| Crystal | Symmetry | Case | Functional | Remark | ²⁷Al nuclear quadrupole coupling constant (NQCC) [MHz] | Site spin magnetisation (Voronoi-cell integration) [electrons] |
|---|---|---|---|---|---|---|
| wurtzite AlN | P6_3mc, No. 186 | vacancy–Ga complex (V(Al)–Ga(Al)), charge 0, spin 3/2, about Cs symmetry, nucleus: Al with 4 N at 1.86 to 1.89 Å, 1.86 Å from the atom with the most spin, mean of 2 alike, the higher in isotropic coupling's size of 2 such | r²SCAN on HSE06 geometries | - | -2.73 | -0.002 |
| α-Al2O3 | R-3c, No. 167 | Zn–Si complex (Zn(Al)–Si(Al)), charge -1, spin 1/2, about C1 symmetry, nucleus: Al with 6 O at 1.84 to 1.97 Å, 3.37 Å from the atom with the most spin | PBEsol on HSE06 geometries | this charge is never the stable one | 2.53 | 0.006 |